Calculated properties

Task: estimate the LAK result for fluorite CeO2 ([111] axis strained uniaxially by -2%).
Answer: total energy per atom referenced to zero strain 2.478 meV atom⁻¹ and σ_uniaxial (tensile > 0) -2.725 GPa

Task: estimate the r²SCAN+D3(BJ) result for GeSSe (P3m1) ([0001] axis strained uniaxially by -1%).
Answer: total energy per atom referenced to zero strain 0.332 meV atom⁻¹ and σ_uniaxial (tensile > 0) -0.305 GPa

Task: estimate the PBE result for cubic Li3Sb ([110] axis strained uniaxially by +1.6%).
Answer: total energy per atom referenced to zero strain 0.786 meV atom⁻¹ and σ_uniaxial (tensile > 0) 0.889 GPa

Task: estimate the PBE result for ScAlN2 (P-4m2) ((001)-plane biaxial strain: -2.4%, cell clamped out of plane).
Answer: total energy per atom referenced to zero strain 17.08 meV atom⁻¹ and average in-plane normal stress (+ tensile, − compressive) -9.131 GPa

Q: What does PET-OMAD-S (machine-learned potential) give for cubic antiperovskite Ca3NSb ([001] axis strained uniaxially by +1.6%)?
A: The total energy per atom referenced to zero strain is 2.093 meV atom⁻¹ and the σ_uniaxial (tensile > 0) is 1.866 GPa.

Task: estimate the EAM (force field) result for purple plague (AuAl2) (Fm-3m) (-1% biaxial strain in the (001) plane).
Answer: total energy per atom referenced to zero strain -1.364 meV atom⁻¹ and average in-plane normal stress (+ tensile, − compressive) 1.038 GPa

Task: estimate the PET-OMat-S (machine-learned potential) result for BN (F-43m) (-2.4% uniaxial strain along [110]).
Answer: total energy per atom referenced to zero strain 10.03 meV atom⁻¹ and σ_uniaxial (tensile > 0) -22.60 GPa

Task: estimate the PBEsol result for GeSiC2 (P-4m2) ((100)-plane biaxial strain: +2%, cell clamped out of plane).
Answer: total energy per atom referenced to zero strain 13.74 meV atom⁻¹ and average in-plane normal stress (+ tensile, − compressive) 9.804 GPa

Q: What does PET-OMat-S+D3(BJ) (machine-learned potential) give for tetragonal BaCu2S2 ((001)-plane biaxial strain: +3%, cell clamped out of plane)?
A: The total energy per atom referenced to zero strain is 16.99 meV atom⁻¹ and the average in-plane normal stress (+ tensile, − compressive) is 4.508 GPa.

Task: estimate the PBE result for diamond-cubic Ge (Fd-3m) (-0.75% (001) biaxial strain).
Answer: total energy per atom referenced to zero strain 0.965 meV atom⁻¹ and average in-plane normal stress (+ tensile, − compressive) -0.889 GPa

Task: estimate the PBEsol result for antifluorite Rb2Se (Fm-3m) (-0.75% biaxial strain in the (001) plane).
Answer: total energy per atom referenced to zero strain 0.684 meV atom⁻¹ and average in-plane normal stress (+ tensile, − compressive) -0.224 GPa

Task: estimate the PBE result for KTaO3 (Pm-3m) (-1.2% biaxial strain in the (001) plane).
Answer: total energy per atom referenced to zero strain 5.806 meV atom⁻¹ and average in-plane normal stress (+ tensile, − compressive) -6.133 GPa